Calculated properties

| crystal | system | theory | remark | quadrupole coupling C_Q of ¹⁷O [MHz] |
|---|---|---|---|---|
| amorphous InGaZnO4 of low density (5.53 g/cm³) | O atom (bonded to 2 In and 1 Zn; 3.07 Å from the defect) at an O vacancy (charge 0; the missing O was bonded to 3 In and 1 Ga; nearest metals In at 1.7 Å, Ga at 1.8 Å, In at 2.4 Å, In at 2.6 Å and Zn at 3.3 Å) | HSE06 on r2SCAN geometries | such values missed their lab check; a learned potential made the glass | 4.71 |